First-principles data

Q: What does DFT-LDA give for the neutral point defect C$_{\mathrm{i}}$ in Hf$_{3}$ZrTi$_{2}$N$_{6}$ (P2/m, monoclinic) (24-atom cell, from the pure elements) (remark: doubtful: it includes the strain energy of another functional's geometry)?
A: The defect formation enthalpy ΔH$_{f}$ is 3.99 eV.

Q: What does WC give for the neutral point defect V$_{\mathrm{Si}}$ (site 8 of 9) in Si$_{3}$C (P3m1, trigonal) (36-atom cell, C-rich) (remark: doubtful: it includes the strain energy of another functional's geometry)?
A: The defect formation enthalpy ΔH$_{f}$ is -0.51 eV.

Q: What does PET-OMat-S (machine-learned potential) give for the neutral point defect V$_{\mathrm{Pd}}$ in hcp Pd (P6$_{3}$/mmc, hexagonal) (36-atom cell, from the pure elements)?
A: The defect formation enthalpy ΔH$_{f}$ is 1.09 eV.
Experiment gives Pd (fcc, Fm-3m) a vacancy formation energy of 1.85 eV.

Q: What does rVV10 give for a neutral Cu vacancy in vulcanite CuTe (Pmmn) (32-atom cell, Te-rich)?
A: The defect formation enthalpy ΔH$_{f}$ is 0.20 eV.

Task: estimate the DFT-LDA result for the neutral point defect V$_{\mathrm{O}}$ (next to 1 Sc and 3 Zn) in ScZnInO$_{4}$ (R3m, rhombohedral) (28-atom cell, from the pure elements) (remark: doubtful: it includes the strain energy of another functional's geometry).
Answer: defect formation enthalpy ΔH$_{f}$ 5.10 eV

Task: estimate the MACE-MPA-0 (machine-learned potential) result for the neutral point defect V$_{\mathrm{Cu}}$ in Cu$_{2}$AlGaO$_{4}$ (P$\bar{3}$m1, trigonal) (32-atom cell, from the pure elements).
Answer: defect formation enthalpy ΔH$_{f}$ 0.70 eV

Q: What does DFT (PBEsol) give for a neutral Hf-on-Sn antisite in Hf2SnSiO8 (I-4m2) (48-atom cell, from the pure elements)?
A: The defect formation enthalpy ΔH$_{f}$ is -5.08 eV.

Task: estimate the MACE-MPA-0 (machine-learned potential) result for the neutral point defect Al$_{\mathrm{As}}$ (next to 1 Al and 3 In) in ordered In$_{0.5}$Al$_{0.5}$As (Ima2, orthorhombic) (32-atom cell, from the pure elements).
Answer: defect formation enthalpy ΔH$_{f}$ 1.93 eV

Task: estimate the DFT (PBEsol) result for the neutral point defect V$_{\mathrm{O}}$ (site 2 of 4) in GeHf$_{3}$O$_{8}$ (C2, monoclinic) (24-atom cell, from the pure elements).
Answer: defect formation enthalpy ΔH$_{f}$ 6.31 eV

Q: What does TPSS give for the neutral point defect V$_{\mathrm{Fe}}$ in FeBr$_{3}$ (R$\bar{3}$, rhombohedral) (32-atom cell, Br-rich) (remark: doubtful: it includes the strain energy of another functional's geometry)?
A: The defect formation enthalpy ΔH$_{f}$ is 1.99 eV.

Q: What does SevenNet-0 (machine-learned potential) give for the neutral point defect V$_{\mathrm{As}}$ (site 1 of 4) in Ba$_{2}$As$_{2}$Se$_{5}$ (P2$_{1}$, monoclinic) (36-atom cell, from the pure elements)?
A: The defect formation enthalpy ΔH$_{f}$ is 0.87 eV.

Task: estimate the MACE-MPA-0 (machine-learned potential) result for the neutral point defect O$_{\mathrm{i}}$ in AlN (I4/mmm, tetragonal) (under -2% of biaxial strain in the (001) plane, 32-atom cell, N-rich).
Answer: defect formation enthalpy ΔH$_{f}$ 4.16 eV

Q: What does PBE+D3(BJ) give for the neutral point defect S$_{\mathrm{Se}}$ (site 2 of 2) in ordered SnS$_{1.25}$Se$_{0.75}$ (Cm, monoclinic) (24-atom cell, from the pure elements)?
A: The defect formation enthalpy ΔH$_{f}$ is -0.24 eV.

Task: estimate the DFT (PBEsol) result for a neutral Si-on-Ge antisite (site 1 of 2) in GeSi3 (R3m) (32-atom cell, Si-rich).
Answer: defect formation enthalpy ΔH$_{f}$ 0.03 eV

Q: What does PET-OMat-S (machine-learned potential) give for a neutral Se vacancy in stannite Cu2CdGeSe4 (I-42m) (32-atom cell, from the pure elements)?
A: The defect formation enthalpy ΔH$_{f}$ is 1.63 eV.

Task: estimate the DFT (r2SCAN) result for the neutral point defect Au$_{\mathrm{i}}$ in γ-brass Au$_{5}$Cd$_{8}$ (26-atom cell, Cd-rich) (remark: doubtful).
Answer: defect formation enthalpy ΔH$_{f}$ 0.50 eV